Calculations on the gas-phase protolysis HfCl3F + HF → HfCl2F2 + HCl with PBE0-D3(BJ)//ωB97X-D3(BJ) (remark: the same calculation in ωB97M-V missed its lab check on transition metals' reaction enthalpies) yield an enthalpy change from reactants to products at 298 K of -18.3 kJ/mol.
Calculations on a pair made of a Ca dopant on a Zr site and a H interstitial defect (Ca_Zr–Hᵢ) in monoclinic zirconia (space group P2₁/c) (charge 0, spin 1/2, about C1 symmetry, nucleus: H with 1 O at 0.98 Å, 1 Ca at 2.21 Å and 1 Zr at 2.45 Å, part of the defect, 3.01 Å from the atom with the most spin) with PBEsol on HSE06 geometries (remark: this charge is never the stable one) yield an A_iso(¹H) of -0.71 MHz, an electron–nuclear dipolar coupling A_dip of ¹H (A∥ = A_iso + 2A_dip) of 1.65 MHz and a Voronoi spin population of the atom of 0.001 electrons.
With PBEsol ΔSCF on r2SCAN geometries, we obtain for C on As's site next to Ga on As's site in zinc-blende GaAs (space group F-43m) (charge +1, atom: As with 4 Ga at 2.45 to 2.50 Å, 4.2 Å from the defect) (remark: such values missed their lab check; the ground state's spin is unsure; one k-point can split like atoms by about 0.3 eV; less sure, as charge may have moved towards the hole) an As 3d BE shift vs. pristine crystal of 0.23 eV.
Calculations on a gain peak (mostly the symmetric C-H stretch of CH3 bonded to N) in the infrared difference spectrum (after less before, reacting groups only, field normal to the surface, 20 cm-1 line width) of the step Zr-O-H* + Hf(NMe2)4 → Zr-O-Hf(NMe2)3* + HNMe2 (earlier: ZrCl4 binds at O-H and loses Cl as HCl, then H2O replaces the grafted group's Cl with OH, releasing HCl (three times)) on alpha-cristobalite SiO₂ (101) surface carrying 4.9 × 10¹⁴ single silanols/cm² (supercell cross-section 1.6 nm²) with r2SCAN+rVV10 (remark: not checked against measurements; the product may have lower forms) yield an IR intensity gain per cell, expressed as a single line of equal peak height of 180 km/mol.
With r2SCAN on r2SCAN+rVV10 geometries, we obtain for a surface Ta atom (bonded to 10 Ta, and to 3 C of the adsorbate; 0.1 Å below the adsorbate-free surface's top heavy atom) beside reacted hexafluorobutadiene (split into 4 × F (on Ta) and C4F2 (on Ta)) on pristine Ta(110) (adsorbed at a surface density of 0.81 × 10¹⁴ per cm²) (remark: other products may be lower) a Bader atomic charge q(Ta) in the electronic ground state of 0.48 e and a Bader atomic charge q(Ta) in the core-hole final state, hole charge counted of -0.23 e.
Calculations on the product complex of the gas-phase ligand exchange Cu(iPr-amd) + SiCl4 → CuCl + SiCl3N(C(CH3)(NCH(CH3)2))(CH(CH3)2) (singlet; iPr-amd: N,N'-diisopropylacetamidinate) with r2SCAN-D4//ωB97X-D3(BJ) (remark: not checked against measurements) yield a ΔH_298 with respect to the isolated reactants of -217.5 kJ/mol.
Calculations on the reaction Ni(iPr-dad)2* → Ni(iPr-dad)* + iPr-dad* on Ni/Si-terminated NiSi(111) precovered with 3.9 CH3 per nm² (1.54 nm² cell, iPr-dad: 1,4-diisopropyl-1,4-diazabutadiene) with rev-vdW-DF2 (remark: this method missed its lab check on clean surfaces' barriers; DFT didn't follow the whole path) yield a transition-state energy relative to the adsorbed reactant of 1.81 eV and a transition-state energy relative to the gas-phase reactant of 0.91 eV.
With ωB97M-V with measured sublimation enthalpies, we obtain for the reaction MoO2Br2(g) + 5/3 BH3(g) → Mo(s) + 2/3 BBr3(g) + BH2OH(g) + H2O(g) (remark: this method missed its lab check) a change in enthalpy on reaction, ΔH, at 298 K of -3.79 eV.